Computed values

KCoF4 (Cmcm) / HSE06 / calculated E$_{g}$ (direct) 4.36 eV
Ag$_{2}$RbTeBr$_{8}$ (P$\bar{1}$) / HSE06 / calculated E$_{g}$ (direct) 0.52 eV / calculated E$_{g}$^SOC 0.32 eV